Calculated properties

HSE06 hybrid DFT run on scheelite SrWO4 (space group I41/a), Hf substituting for W, 12.5% Hf finished: theoretical widest gap near the Fermi level = 4.246 eV, theoretical gap between filled and empty levels = 0.000 eV, net spin moment of the cell = 2 μB, largest spin moment on one atom = 0.438 μB
PET-MAD-S 1.6 (machine-learned potential) run on Sr2MgSn (space group Fm-3m), (110) surface, 14.2 Å film finished: surface energy = 0.5 J/m²
HISS run on HgZn₄S₃Te₂ (space group Cm) finished: theoretical band gap = 2.0 eV
DFT-LDA run on CoIrGe₂ (cobalt iridium germanide) (space group P2₁) finished: density of states within about 0.4 eV of the Fermi level = 0.546 states/eV per atom
rev-vdW-DF2 run on kermesite (Sb₂OS₂) (space group P-1), two-dimensional (2D) nanosheet, thickness 1 layer finished: electron affinity = 3.7 eV
DFT (PBEsol) run on Ca-Au-Zn compound CaAu₃Zn₃ (space group P6₃/m) (remark: doubtful) finished: density of states within about 0.4 eV of the Fermi level = 0.268 states/eV per atom
HSE06 hybrid DFT run on Al2NP (space group Cm), (010) surface, 6.9 Å film finished: theoretical band gap = 2.5 eV
MS-B86bl run on SnZnGe₂O₆ (space group R3), neutral vacancy on the tin sublattice (V_Sn), calculated in a cell of 40 atoms finished: density of states within about 0.4 eV of the Fermi level = 0.021 states/eV per atom